DFT results

LAK on r2SCAN geometries gives an H atom (neighbours In at 1.82 Å (which has 4 O), In at 1.96 Å (5 O); nearest O at 2.52 and 2.53 Å) at interstitial H (charge -1; as H on metal; nearest metals In at 1.8 Å, In at 2.0 Å, Ga at 2.7 Å, Zn at 2.7 Å and Zn at 3.0 Å) in InGaZnO₄ in the amorphous state (remark: such values missed their lab check, which had only other elements; a learned potential made the glass; usually not the lowest form at this charge; includes a lasting rearrangement of the glass) a NQCC C_Q for ²H of 0.062 MHz and an EFG asymmetry parameter η of 0.25. HISS predicts that a C dangling bond (backed by three C, a C on a Si site of the top layer) near the interface of SiO2 on the polar faces of 4H-SiC (model 4) (0.9 Å into the 4H-SiC from interface 1, the Si face, (0001), of 4H-SiC against SiO2, total charge +1, reaction: C-H + H on an anion → bare C + H2) (remark: one path at one site in one model; the same calculation in HSE06 missed its lab check) has a backward barrier of 1.05 eV. B3LYP-D4/C-PCM with no outer waters predicts that aqueous [MoO2(C2O4)(H2O)2] (distorted octahedral, singlet, ligand bound by 2 carboxyl O; ligand, in any protonation state: oxalate) has a highest harmonic frequency of 3824 cm⁻¹. RPBE on rescaled r2SCAN geometries gives a freestanding 0.48-nm-diameter nanowire oriented along the [001] direction of TiSi in Pnma, No. 62 (6 atoms per repeat, as Ti3Si3) (remark: partly reconstructed from the ideal cut; functionals differ widely on its moments) a highest atom-resolved magnetic moment of 0.61 μB, a minimum local magnetic moment (negative if antiparallel to the largest) of -0.02 μB and a net total of the atom-resolved magnetic moments (6-atom cell) of 0.96 μB.